Simulation summary

formula & symmetry & system & theory & result \\
\hline
ilmenite magnesium metastannate & - & - & PET-MAD-S 1.6+D3(BJ) (machine-learned potential) & volume 11.2 A^3/atom \\
ZnSnO2 & P4mm & - & GW (G₀W₀@PBE) & calculated bandgap energy 2.18 eV \\
NbW$_2$Si$_6$ & C222 & +3% uniaxial strain along [100], other dimensions held & PW91 & electronic density of states near the Fermi level (within about 0.2 eV) 0.257 states/eV per atom \\
AgAlSSe & Cc & -1.5% biaxial strain in the (010) plane & GGA-PBE & effective mass of electrons 0.17 m_0 \\